Computed values

Mg₂Al₅ (I4/mmm), +2.4% uniaxial strain along [110], other dimensions held by DFT (PBEsol) -> near-Fermi-level density of states (DOS, window half-width ≈ 0.2 eV) 0.393 states/eV per atom, strain-induced change in total energy 3.113 meV atom⁻¹, applied uniaxial stress (σ > 0 for tension) 2.630 GPa
NaVS₂ (P3̄m1) by DFT (PBEsol) -> enthalpy of formation -1.04 eV atom⁻¹